Task: estimate the transition-state theory on r2SCAN+rVV10 (no better than guessing on published processes) result for the initial uptake of HfCl4 after the inhibitor bis(dimethylamino)dimethylsilane (100 Pa; a layer with a one-molecule gap in each cell wherever it stays) on bare Cu(111) versus hydroxylated monoclinic ZrO2(-111), with 4.5 bridging OH per nm² (precursor at 10 Pa) (remark: this method missed its lab check on sticking probabilities; first steps on ideal surfaces, not a film's selectivity; the limits are for a further step that takes 1 s or no time; this approach missed its lab check on selectivity; uptake on ZrO2 may be too high).
Answer: lower limit of the common logarithm of the Cu(111)-to-ZrO$_{2}$ uptake-rate ratio at 150 °C -3.0, lower limit of the common logarithm of the Cu(111)-to-ZrO$_{2}$ uptake-rate ratio at 250 °C -5.5, upper limit of log10 of the uptake rate on Cu(111) over that on ZrO$_{2}$ at 150 °C 0.0 and upper limit of log10 of the uptake rate on Cu(111) over that on ZrO$_{2}$ at 250 °C 0.0